According to PBE, MnP-type WP has a formation energy of -0.38 eV atom⁻¹.
At the PBE+D3(BJ) level, an isolated sheet of rhombohedral TaHfVSe₆ in R3, #146 (1 ML) (remark: doubtful) shows a cleaving energy of 0.53 J/m2.
According to RPBE, a (001)-cut slab of AlPd (t ≈ 7 Å, outermost Al atoms replaced with Ge) has a D(E) averaged from about 0.2 eV below to about 0.2 eV above EF of 0.320 states/eV per atom.
According to r2SCAN+rVV10, an isolated sheet of monoclinic Sn₂TeS₂Se in Cm, #8 (1 ML) (remark: doubtful) has a work function φ of 5.46 eV.